diamond cubic Si in Fd-3m, Al on Si's site next to Pt on Si's site, charge 0, spin 1/2, about C1 symmetry, nucleus: Si with 3 Si at 2.34 to 2.36 Å and 1 Al at 2.43 Å, 6.07 Å from the atom with the most spin; PBEsol on HSE06 geometries; integrated spin magnetization in the atom's Voronoi volume 0.044 electrons
alpha-quartz SiO2 in P3221, C on O's site next to Ge on Si's site, charge 0, spin 1, about C1 symmetry, nucleus: Si with 3 O at 1.60 to 1.62 Å and 1 C at 1.79 Å, 1.79 Å from the atom with the most spin; DFT-HSE06; integrated spin magnetization in the atom's Voronoi volume 0.043 electrons; net s-electron spin within the atom's projector augmented-wave sphere -0.005 electrons; local p-channel spin population (PAW-sphere projection) -0.002 electrons; d-projected spin magnetization within the atom's PAW sphere 0.017 electrons
w-AlN, C-for-N substitution (C_N), charge 0, spin 1/2, about Cs symmetry, nucleus: C with 4 Al at 1.93 to 2.03 Å, part of the defect and with the most spin; r2SCAN on HSE06 geometries; integrated spin magnetization in the atom's Voronoi volume 0.600 electrons
4H-SiC, W-for-Si substitution (W_Si), 4H polytype, charge -1, spin 3/2, on the hexagonal site of Si, about C3v symmetry, nucleus: C with 3 Si at 1.84 to 1.85 Å and 1 W at 2.09 Å, 2.09 Å from the atom with the most spin; r2SCAN on HSE06 geometries; integrated spin magnetization in the atom's Voronoi volume 0.102 electrons
polar orthorhombic HfO2 in Pca2_1, vacancy on the O sublattice (V_O), charge -1, spin 1/2, on the O site with 4 Hf at a mean 2.18 Å, about C1 symmetry, nucleus: Hf with 6 O at 2.04 to 2.23 Å, 3.38 Å from the atom with the most spin; DFT-HSE06 (remark: the electron may be partly the host's own); integrated spin magnetization in the atom's Voronoi volume 0.129 electrons; net s-electron spin within the atom's projector augmented-wave sphere 0.002 electrons; local p-channel spin population (PAW-sphere projection) 0.003 electrons; d-projected spin magnetization within the atom's PAW sphere 0.072 electrons
zinc-blende SiGe in F-43m, interstitial B, an ordered alloy, charge 0, spin 1/2, about Cs symmetry, nucleus: Ge with 1 B at 1.98 Å and 2 Si at 2.32 Å, with the most spin; DFT-HSE06 (remark: this charge is never the stable one); integrated spin magnetization in the atom's Voronoi volume 0.442 electrons; net s-electron spin within the atom's projector augmented-wave sphere 0.024 electrons; local p-channel spin population (PAW-sphere projection) 0.209 electrons; d-projected spin magnetization within the atom's PAW sphere 0.001 electrons
zircon-type HfSiO4, vacancy on the Hf sublattice (V_Hf), charge -3, spin 1/2, about Cs symmetry, nucleus: Hf with 8 O at 2.11 to 2.26 Å, 4.56 Å from the atom with the most spin; DD-PBE0 on HSE06 geometries (remark: this charge is never the stable one); integrated spin magnetization in the atom's Voronoi volume -0.001 electrons
β-Si3N4, Y-for-Si substitution (Y_Si), charge +1, spin 1, about Cs symmetry, nucleus: Si with 4 N at 1.69 to 1.78 Å, 1.78 Å from the atom with the most spin; DD-PBE0 on HSE06 geometries; integrated spin magnetization in the atom's Voronoi volume -0.003 electrons
HfZrO4 in Pc, Al on Hf's site, polar orthorhombic phase, Hf and Zr in alternate (001) planes, charge +1, spin 1, about C1 symmetry, nucleus: Hf with 7 O at 2.02 to 2.23 Å, 3.73 Å from the atom with the most spin; PBEsol on HSE06 geometries (remark: a lower, rearranged state exists); integrated spin magnetization in the atom's Voronoi volume -0.011 electrons